Computed values

ordered Hg0.2Zn0.8Te in Imm2, No. 44, temperature: 300, bands: hse06, carriers: electrons, doping: 19; perturbation theory (r2SCAN); ion-clamped dielectric constant passed to AMSET 8.7
As1 Ba1 Cd1 I1 in P-3m1, No. 164, temperature: 300, bands: hse06, carriers: electrons, doping: 19; perturbation theory (r2SCAN); ion-clamped dielectric constant passed to AMSET 6.8
Cu3 Nb1 Pd1 Te4 in P-43m, No. 215, temperature: 300, bands: hse06, carriers: electrons, doping: 19; perturbation theory (r2SCAN); ion-clamped dielectric constant passed to AMSET 13.8
O12 Pb3 Sr1 Ti4 in I4mm, No. 107, temperature: 300, bands: hse06, carriers: holes, doping: 19; perturbation theory (r2SCAN); ion-clamped dielectric constant passed to AMSET 5.7